First-principles data

HISS gives N on O's site in amorphous Ga2O3 (at an O site originally bonded to Ga at 1.81 Å, Ga at 1.89 Å, Ga at 1.90 Å) (remark: a learned potential made the glass; not checked against measurements, and a related check on crystals missed; a single hole may be bound too weakly; one site in one model) an effective U parameter (correlation energy) of 0.23 eV. hybrid DFT (HSE06) predicts that O_i in a-In-Zn-O (In:Zn = 1:5) (at a site where it rests at charge 0 as a peroxide ion, with O bonded to Zn at 1.96 Å, Zn at 2.01 Å, Zn at 2.17 Å, and O bonded to Zn at 2.05 Å, In at 2.20 Å) (remark: a learned potential made the glass; not checked against measurements, and a related check on crystals missed; a single hole may be bound too weakly; one site in one model; a lower form of another sort isn't counted) has an effective U parameter (correlation energy) of -0.90 eV. DFT (r2SCAN) predicts that an O vacancy near the interface of monoclinic HfO2(001) on amorphous SiO2 (interface 2 + 3.5 Å into m-HfO2, 3 hafnium neighbours) (remark: one site in one model; a nearby site is lower; a lower state of another sort isn't counted; the same calculation in HSE06 missed its lab check) has a Hubbard U of the defect level, U_eff, with q = 0 as the middle charge state of 1.19 eV. hybrid DFT (HSE06) gives V_Si near the interface of SiO2 on the polar faces of 4H-SiC (6.4 Å beneath the SiO2-covered (000-1) C face of 4H-SiC, interface 2, site coordinated to 4 C) (remark: one site in one model; the defect moves or rebonds away from this site; a broken-symmetry spin state; this method missed its lab check) a Hubbard U of the defect level, U_eff, with q = +1 as the middle charge state of 0.82 eV, a Hubbard U of the defect level, U_eff, with q = 0 as the middle charge state of -0.02 eV and a Hubbard U of the defect level, U_eff, with q = -1 as the middle charge state of 0.31 eV. hybrid DFT (HSE06) gives interstitial O in amorphous InGaZnO4 (cooled at 270 K/ps) (at a site where it rests at charge 0 as a peroxide ion, with O bonded to Ga at 2.10 Å, In at 2.19 Å, Ga at 2.28 Å, and O bonded to In at 2.22 Å, In at 2.24 Å) (remark: a learned potential made the glass; not checked against measurements, and a related check on crystals missed; a single hole may be bound too weakly; one site in one model; includes a lasting rearrangement of the glass) an effective U parameter (correlation energy) of -0.43 eV. hybrid DFT (HSE06) gives H_i near the interfaces of the Hf0.5Zr0.5O2/SiO2/Si(001) stack (d = 6.5 Å into Si from interface 1, upper SiO2/Si(001) face, 2-fold Si coordination for q = +1, 1-fold for q = -1) (remark: one site in one model; its depth differs with its charge; this method missed its lab check) a Hubbard U of the defect level, U_eff, with q = 0 as the middle charge state of -0.23 eV. DD-PBE0 gives the N_O defect in a-In-Ga-Zn-O with a cation ratio of In:Ga:Zn = 2:3:1 (at an O site originally bonded to Ga at 1.86 Å, In at 2.05 Å, Ga at 2.23 Å) (remark: a learned potential made the glass; not checked against measurements, and a related check on crystals missed; a single hole may be bound too weakly; one site in one model; may include the glass's own relaxation) an effective U parameter (correlation energy) of -0.49 eV. TASK predicts that interstitial H near the pseudomorphic Al0.25Ga0.75N/GaN(0001) interface (2.7 Å into the GaN from interface 1, the Ga face, (0001), of GaN against Al0.25Ga0.75N, bonded to 1 Ga + 1 N at charge +1, bonded to 3 Ga at charge -1) (remark: one site in one model; the same calculation in HSE06 missed its lab check) has a Hubbard U of the defect level, U_eff, with q = 0 as the middle charge state of -1.90 eV.